First-principles data

With HSE06 on r²SCAN geometries, we obtain for an O atom (bonded to 2 Ga and 1 Zn at 1.80 to 2.37 Å) in amorphous InGaZnO_x (In/Ga/Zn molar ratio 2/3/1) (defect-free, melt-quenched sample 3) (remark: such values missed their lab check; a learned potential made the glass; the sign means little, as η is near 1) a ¹⁷O QCC (C_Q) of -3.78 MHz.
With HSE06 on r²SCAN geometries, we obtain for an O atom (bonded to 1 In and 3 Zn; 3.04 Å from the defect) at interstitial H (charge -1; as a hydroxyl; nearest metals In at 2.2 Å, Zn at 2.3 Å, Zn at 2.3 Å, Zn at 2.5 Å and Zn at 2.8 Å) in amorphous indium-zinc oxide (1:1 In:Zn) (remark: such values missed their lab check; a learned potential made the glass; it may ionize in a larger cell; metals trap two of the electrons, and in HSE06 such forms are almost never as stable as charge +1) a ¹⁷O QCC (C_Q) of 2.02 MHz.
Calculations on an O atom (bonded to 3 Ga and 1 Zn; to 2 Ga and 1 Zn without the defect; 2.92 Å from the defect) at an O vacancy (charge +2; the missing O was bonded to 2 Ga and 1 Zn; nearest metals Zn at 2.0 Å, Ga at 2.2 Å, Ga at 2.9 Å, Zn at 3.3 Å and Ga at 3.5 Å) in amorphous gallium-zinc oxide (1:1 Ga:Zn) with HSE06 on r²SCAN geometries (remark: such values missed their lab check; a learned potential made the glass) yield a ¹⁷O QCC (C_Q) of 2.60 MHz.
Calculations on an O atom (bonded to 3 In and 1 Zn; 2.59 Å from the defect) at an O vacancy (charge 0; the missing O was bonded to 4 In; nearest metals In at 1.5 Å, In at 1.9 Å, In at 2.4 Å, In at 2.6 Å and In at 3.7 Å) in amorphous InGaZnO_x (In/Ga/Zn molar ratio 10/1/1) with HSE06 on r²SCAN geometries (remark: such values missed their lab check; a learned potential made the glass; includes a lasting rearrangement of the glass) yield a ¹⁷O QCC (C_Q) of -2.76 MHz.
With r2SCAN, we obtain for an O atom (bonded to 2 Ga and 1 Zn at 1.82 to 1.98 Å) in amorphous gallium-zinc oxide (2:1 Ga:Zn) (defect-free, melt-quenched sample 6) (remark: such values missed their lab check; a learned potential made the glass) a ¹⁷O QCC (C_Q) of 5.71 MHz and an asymmetry parameter of the nuclear quadrupole interaction of 0.60.
With HSE06 on r²SCAN geometries, we obtain for an O atom (neighbours Ga at 1.82 Å (which has 4 O), Zn at 2.07 Å (4 O), Zn at 2.15 Å (5 O), In at 2.22 Å (5 O); 3.13 Å from the defect) at an O vacancy holding one H (charge -1; as H on metal; the missing O was bonded to 2 Ga and 2 Zn; nearest metals Ga at 1.8 Å, Zn at 2.2 Å, Ga at 2.4 Å, Zn at 3.3 Å and Ga at 3.6 Å) in amorphous In-Ga-Zn oxide (In:Ga:Zn = 1:3:2) (remark: such values missed their lab check; a learned potential made the glass; metals trap two of the electrons, and in HSE06 such forms are almost never as stable as charge +1) a ¹⁷O QCC (C_Q) of -3.47 MHz and an asymmetry parameter of the nuclear quadrupole interaction of 0.83.
Calculations on an O atom (bonded to 4 Zn at 1.90 to 2.10 Å) in amorphous indium-zinc oxide (1:2 In:Zn) (defect-free, melt-quenched sample 5) with r2SCAN (remark: such values missed their lab check; a learned potential made the glass) yield a ¹⁷O QCC (C_Q) of 1.84 MHz and an asymmetry parameter of the nuclear quadrupole interaction of 0.49.
Calculations on an O atom (bonded to 2 In and 1 Ga; 3.95 Å from the defect) at an O vacancy with one H 2.5 Å away (charge +1; as H on metal; the missing O was bonded to 3 Ga; the metals nearest to the vacant site are Ga at 1.8 Å, Ga at 2.2 Å, Ga at 2.3 Å, Zn at 2.8 Å and Ga at 3.1 Å) in amorphous InGaZnO_x (In/Ga/Zn molar ratio 1/4/1) with LAK on r²SCAN geometries (remark: such values missed their lab check; a learned potential made the glass) yield a ¹⁷O QCC (C_Q) of 4.98 MHz.
With r2SCAN, we obtain for an O atom (bonded to 1 Ga and 3 Zn; 3.80 Å from the defect) at an O vacancy (charge +2; the missing O was bonded to 1 Ga and 2 Zn; nearest metals Zn at 2.2 Å, Zn at 2.3 Å, Ga at 2.7 Å, Ga at 3.1 Å and Zn at 3.3 Å) in amorphous gallium-zinc oxide (1:5 Ga:Zn) (remark: such values missed their lab check; a learned potential made the glass; includes a lasting rearrangement of the glass) a ¹⁷O QCC (C_Q) of 2.50 MHz and an asymmetry parameter of the nuclear quadrupole interaction of 0.73.
With r2SCAN, we obtain for an O atom (bonded to 4 In; 3.52 Å from the defect) at interstitial H (charge +1; as a hydroxyl; nearest metals Zn at 2.4 Å, In at 2.5 Å, Zn at 2.7 Å, In at 2.8 Å and Ga at 2.8 Å) in amorphous InGaZnO_x (In/Ga/Zn molar ratio 3/1/2) (remark: such values missed their lab check; a learned potential made the glass) a ¹⁷O QCC (C_Q) of 2.96 MHz and an asymmetry parameter of the nuclear quadrupole interaction of 0.66.
Calculations on an O atom (bonded to 1 In and 3 Zn; 3.61 Å from the defect) at an O vacancy with one H 2.5 Å away (charge -1; as H on metal; the missing O was bonded to 1 In and 3 Zn; the metals nearest to the vacant site are Zn at 1.5 Å, Zn at 1.7 Å, In at 2.1 Å, Zn at 2.1 Å and Zn at 3.1 Å) in amorphous indium-zinc oxide (1:3 In:Zn) with HSE06 on r²SCAN geometries (remark: such values missed their lab check; a learned potential made the glass; it may ionize in a larger cell; metals trap two of the electrons, and in HSE06 such forms are almost never as stable as charge +1) yield a ¹⁷O QCC (C_Q) of 3.25 MHz.
With HSE06 on r²SCAN geometries, we obtain for an O atom (bonded to 1 In, 1 Ga and 1 Zn; 2.20 Å from the defect) at interstitial H (charge +1; as a hydroxyl; nearest metals Ga at 2.5 Å, Ga at 2.5 Å, Zn at 2.9 Å, In at 3.0 Å and In at 4.0 Å) in amorphous InGaZnO_x (In/Ga/Zn molar ratio 1/2/1) (remark: such values missed their lab check; a learned potential made the glass; includes a lasting rearrangement of the glass) a ¹⁷O QCC (C_Q) of 4.70 MHz.